When a (10-1)-oriented surface of ScSe2 (C2/m) is calculated with r²SCAN, the γ_surf is 0.40 J/m^2. We ran r²SCAN on a (101)-oriented surface of Sc5SiTe5 (C2/m) and found that its γ_surf is 0.49 J/m^2. We ran r²SCAN on a (010)-oriented surface of Sm3Cu6Sn5 (Immm) and found that its γ_surf is 1.00 J/m^2. When a (011)-oriented surface of Sr8Cr7O28(SO4) (P1) (no spin) is calculated with r²SCAN, the γ_surf is 0.38 J/m^2. When a (100)-oriented surface of SrCuGa (P2_13) is calculated with r2SCAN+rVV10, the γ_surf is 1.06 J/m^2. When a (301)-oriented surface of Sm5Ir3 (P4/ncc) is calculated with r²SCAN (remark: perhaps lowered by a distortion), the γ_surf is 1.16 J/m^2. We ran r²SCAN on a (100)-oriented surface of TlAlSe2 (I4/mcm) and found that its γ_surf is 0.20 J/m^2. When a (20-21)-oriented surface of hexagonal zirconium monophosphide (P6_3/mmc) is calculated with r²SCAN, the γ_surf is 1.49 J/m^2. We ran r²SCAN on a (121)-oriented surface of Ti5Ge4 (Pnma) and found that its γ_surf is 1.82 J/m^2. We ran r2SCAN+rVV10 on a (02-21)-oriented surface of Mg2Ni3Si Laves phase (no spin) and found that its γ_surf is 2.13 J/m^2. When a (101)-oriented surface of chalcopyrite copper aluminum selenide (I-42d) is calculated with r2SCAN+rVV10, the γ_surf is 0.63 J/m^2. When the (011) surface of PbW2O8 (P2/c) is calculated with r²SCAN, the γ_surf is 0.43 J/m^2. We ran r2SCAN+rVV10 on the (110) surface of CuInSnS4 (Imma) and found that its γ_surf is 0.55 J/m^2. When a (010)-oriented surface of Y5SnTe5 (C2/m) is calculated with r2SCAN+rVV10, the γ_surf is 0.58 J/m^2. We ran r²SCAN on a (011)-oriented surface of Ca2Rh3Al5 (Ibam) and found that its γ_surf is 1.25 J/m^2. We ran r2SCAN+rVV10 on a (311)-oriented surface of Hf7WN8 (Fm-3m) and found that its γ_surf is 2.40 J/m^2.